{"compound": "the reaction SiH3N(CH3)2* → N(CH3)2* + SiH3* on Ni/Si-terminated NiSi(111) precovered with 1.9 dmap per nm²", "system": "1.54 nm² cell, dmap: 1-dimethylamino-2-propoxide", "method": "harmonic transition-state theory on optB88-vdW//rev-vdW-DF2", "remark": "the same calculation in rev-vdW-DF2 missed its lab check on clean surfaces' barriers; an adsorbed state may be short-lived; the layer has a lower arrangement that the search missed; may be too fast, as any rise to the separated fragments isn't counted", "log10 of the forward rate coefficient in s⁻¹ at 200 °C": 8.9, "log10 of the forward rate coefficient in s⁻¹ at 300 °C": 9.6, "log10 of the forward rate coefficient in s⁻¹ at 400 °C": 10.2}